We ran HSEsol on tetragonal Pb1 S2 Sn1 [P4/mmm, tetragonal] (remark: doubtful: it includes the strain energy of another functional's geometry) and found that its energy of mixing from PbS and SnS in the Fm-3m structure is 20.72 meV/atom.
We ran HSE06 on cubic Pb3 S4 Sn1 [Pm-3m, cubic] (remark: doubtful: it includes the strain energy of another functional's geometry) and found that its energy of mixing from PbS and SnS in the Fm-3m structure is 2.367 meV/atom.